DFT results

Q: What does r2SCAN-D4//ωB97X-D3(BJ) give for a ligand-transfer intermediate in the gas-phase reaction Ga(CH3)3 + TiCl4 → Ga(CH3)2Cl + Ti(CH3)Cl3 (singlet, with both the reactant and the product bonds) (remark: not checked against measurements)?
A: The relative enthalpy ΔH at 298 K (isolated reactants taken as zero) is 1.8 kJ/mol.

Q: What does PBE0-D3(BJ)//ωB97X-D3(BJ) give for the reactant complex of the gas-phase abstraction Ni(tmeda)Cl2 + SiH3 → Ni(tmeda)Cl + SiH3Cl (doublet; tmeda: tetramethylethylenediamine) (remark: not checked against measurements)?
A: The relative enthalpy ΔH at 298 K (isolated reactants taken as zero) is -110.2 kJ/mol.

Q: What does PW6B95-D3(BJ)//ωB97X-D3(BJ) (ωB97X-V for some structures) give for the reactant complex of the gas-phase oxidative addition MoCp(CO)(NO) + SiH2Cl2 → MoH(SiHCl2)Cp(CO)(NO) (singlet) (remark: not checked against measurements)?
A: The relative enthalpy ΔH at 298 K (isolated reactants taken as zero) is -81.2 kJ/mol.

Q: What does PBE0-D3(BJ)//ωB97X-D3(BJ) give for the product complex of the gas-phase silylation Cu(P(CH3)3)(acac) + SiH4 → Cu(P(CH3)3)(SiH3) + Hacac (singlet; Hacac: acetylacetone (enol), acac: acetylacetonate) (remark: not checked against measurements)?
A: The relative enthalpy ΔH at 298 K (isolated reactants taken as zero) is 32.1 kJ/mol.

Task: estimate the PBE0-D3(BJ)//ωB97X-D3(BJ) result for the reactant complex of the gas-phase ligand exchange MoCp(CO)2(NO) + AlCl3 → MoCl(CO)2(NO) + AlCpCl2 (singlet) (remark: not checked against measurements).
Answer: relative enthalpy ΔH at 298 K (isolated reactants taken as zero) -72.1 kJ/mol

Q: What does ωB97M-V//ωB97X-D3(BJ) give for the reactant complex (RC) for gas-phase formation of MoH(NHSi(NH2)3)(CO)5 from Mo(CO)5 and Si(NH2)4 (singlet; second reactant: a molecular model of an amino group; surface modeled: silicon nitride) (remark: not checked against measurements)?
A: The relative enthalpy ΔH at 298 K (isolated reactants taken as zero) is -122.2 kJ/mol.

Task: estimate the PBE0-D3(BJ)//ωB97X-D3(BJ) result for the product complex of the gas-phase reaction Si(CH3)3(NHSi(CH3)3) + Si(OH)3(Si(OH)3) → Si(CH3)3(Si(OH)3) + Si(CH3)3(NHSi(OH)3) (singlet; second reactant: a molecular model of an oxygen vacancy, which is an Si-Si bond; surface modeled: silica) (remark: not checked against measurements).
Answer: relative enthalpy ΔH at 298 K (isolated reactants taken as zero) -76.9 kJ/mol

Task: estimate the ωB97M-V//ωB97X-D3(BJ) result for the product complex of the gas-phase silylation Cu(hfac)(vtms) + SiH4 → Cu(SiH3)(vtms) + Hhfac (singlet; Hhfac: hexafluoroacetylacetone (enol), hfac: hexafluoroacetylacetonate, vtms: vinyltrimethylsilane, SiC5H12) (remark: not checked against measurements).
Answer: relative enthalpy ΔH at 298 K (isolated reactants taken as zero) 109.9 kJ/mol

Task: estimate the r2SCAN-D4//ωB97X-D3(BJ) result for an intermediate of the gas-phase oxidative addition Rh(MeCp) + Si2H6 → Rh(MeCp)(SiH3)2 (triplet state, old and new bonds both present) (remark: not checked against measurements).
Answer: relative enthalpy ΔH at 298 K (isolated reactants taken as zero) -181.6 kJ/mol

Task: estimate the ωB97M-V//ωB97X-D3(BJ) result for the reactant complex of the gas-phase oxidative addition Ir(EtCp) + CH3OH → IrH(CH3O)(EtCp) (on the triplet surface) (remark: not checked against measurements; strong spin-orbit coupling is left out).
Answer: relative enthalpy ΔH at 298 K (isolated reactants taken as zero) -103.5 kJ/mol

Task: estimate the r2SCAN-D4//ωB97X-D3(BJ) result for a ligand-transfer intermediate in the gas-phase reaction IrF6 + Zn(C2H5)2 → Ir(C2H5)F5 + Zn(C2H5)F (quartet, whose only reacting bonds are the old Ir-F and the new Zn-F) (remark: not checked against measurements; strong spin-orbit coupling is left out).
Answer: relative enthalpy ΔH at 298 K (isolated reactants taken as zero) -140.5 kJ/mol

Task: estimate the PBE0-D3(BJ)//ωB97X-D3(BJ) result for the reactant complex of the gas-phase ligand exchange CoCp2 + AlCl3 → CoCpCl + AlCpCl2 (doublet) (remark: not checked against measurements).
Answer: relative enthalpy ΔH at 298 K (isolated reactants taken as zero) -91.2 kJ/mol

Q: What does ωB97M-V//ωB97X-D3(BJ) give for the prereactive complex in the gas-phase abstraction reaction of Al(CH3)3 with CH3 forming Al(CH2)(CH3)2 and CH4 (multiplicity: doublet) (remark: not checked against measurements)?
A: The relative enthalpy ΔH at 298 K (isolated reactants taken as zero) is -23.9 kJ/mol.

Q: What does ωB97M-V//ωB97X-D3(BJ) give for the reactant complex of the gas-phase oxidative addition Ir(acac) + SiH2Cl2 → Ir(SiH2Cl)(acac)Cl (singlet; acac: acetylacetonate) (remark: not checked against measurements)?
A: The relative enthalpy ΔH at 298 K (isolated reactants taken as zero) is -90.9 kJ/mol.

Task: estimate the PBE0-D3(BJ)//ωB97X-D3(BJ) result for the reactant complex of the gas-phase oxidative addition Ru(dmbd)(CO)2 + SiH2Cl2 → Ru(SiH2Cl)(dmbd)Cl(CO)2 (singlet; dmbd: 2,3-dimethylbutadiene) (remark: not checked against measurements).
Answer: relative enthalpy ΔH at 298 K (isolated reactants taken as zero) -131.0 kJ/mol

Task: estimate the ωB97M-V//ωB97X-D3(BJ) result for the product complex for the gas-phase ligand-exchange reaction AlH(CH3)2 + SiCl4 → AlH(CH3)Cl + SiCl3CH3 (2S+1 = 1) (remark: not checked against measurements).
Answer: relative enthalpy ΔH at 298 K (isolated reactants taken as zero) -131.1 kJ/mol